DFT results

Compound; System; Method; Remark; Result
amorphous SiO2 with one OH group to six Si (modelled as Si36O75H6); reaction Si-OH + HF → Si-F + H2O of one molecule with one Si-OH bond, at one 1.61 Å bond picked as typical, with the attacked Si bonded to 4 O, and the leaving O to 1 H and 1 Si at an angle of 127° to the bond; transition-state theory on r2SCAN+rVV10; "not checked against measurements; the glass is a bond-switching model; may be several orders of magnitude too high; the highest of 2 saddles; no tunnelling or back reaction"; "log10(k/s⁻¹) at 25 °C, with the molecule already next to the bond -6.5; common logarithm of the rate per bond in s⁻¹ at sorption equilibrium with 1 bar of gas at 25 °C -6.6"
clean Ru(0001) surface; "reaction [C6H15O3Si]* + Ru(tmm)(CO)3 → [C6H15O3Si]Ru(tmm)(CO)2* + CO (Ru(tmm)(CO)3 = tricarbonyl(trimethylenemethane)ruthenium) at a full inhibitor layer of trimethoxy(propyl)silane (bound by Si(nPr)(OMe)3 → SiC6H15O3* + ½ H2; 1.9 per nm²), 1.57 nm² supercell, gas pressure 10 Pa"; transition-state theory on r2SCAN+rVV10; "not checked against measurements; an unconfirmed saddle; with estimated vibrations"; "log10 of the frequency factor for reaction of the adsorbed molecule in s⁻¹ at 250 °C 12.5; log10 of the first-order rate constant for reaction of the adsorbed species, in s⁻¹, at 250 °C -5.6"